Calculated properties

At the PET-OMAD-S+D3(BJ) (machine-learned potential) level, Se substituting for Sb (next to 1 Si) in Sr3Si2Sb4 in C2/c (1 in 16) shows a substitution energy of -1.53 eV.
According to rev-vdW-DF2, In replacing Ni in double perovskite strontium nickel molybdate in I4/m, No. 87 (substitution level 1/4) (remark: doubtful: it includes the strain energy of another functional's geometry) has a substitution energy of -0.81 eV.
At the GGA-PBE level, Bi replacing S in mercuric sulfide in P3221, No. 154 (substitution level 1/12) shows a substitution energy of 1.26 eV.
At the PBE+D3(BJ) level, Bi substituting for Sn in ZrSnS2Se2 in P3m1 (1 in 4) shows a substitution energy of 1.12 eV.
At the MACE-MPA-0 (machine-learned potential) level, Ta replacing Sc in cubic scandium mononitride (substitution level 1/16) shows a substitution energy of 0.28 eV.
At the PBE+D3(BJ) level, C substituting for As (site 4 of 5) in Al2B3As5 in Cm (1 in 15) (remark: doubtful: it includes the strain energy of another functional's geometry) shows a substitution energy of 2.04 eV.
According to GGA-PBE, Sb substituting for Si in beta-Si3N4 in P63/m (1 in 12) has a substitution energy of 6.88 eV.
At the DFT-LDA level, Ta substituting for Nb (site 2 of 2) in Nb2WMoS8 in Pmm2 (1 in 4) (remark: doubtful: it includes the strain energy of another functional's geometry) shows a substitution energy of 0.04 eV.